[r²SCAN+rVV10] C14H16CdN2O6S(010) surface [C2/c], terminated by 2 H (out of H2S), with 2 C (out of C6H4O4), 2 H, half a plane of C, 2 H, C4H4O4 (out of C6H4O4), S (out of H2S) and C2N2 beneath: outward relaxation of surface H atoms relative to the slab center = -0.04 angstrom